DFT results

[DFT (PBEsol)] tetragonal Co₂Pd₂Pt [I4mm, tetragonal]: volume = 13.1 A^3/atom
[evGW@r²SCAN] orthorhombic In₂Al₃PAs₄ [Imm2, orthorhombic], +3% biaxial (001) strain at constant perpendicular cell length: calculated minimum vertical band gap = 1.612 eV
[PET-OMAD-S (machine-learned potential)] hexagonal Pd₅AuSn₃ [P6₃/mcm, hexagonal], external pressure of 5 GPa: volume = 16.3 A^3/atom
[HSE06 hybrid DFT] rhombohedral Hg₄SrAs₂ [R3̄m, rhombohedral]: calculated band gap Eg = 0.00 eV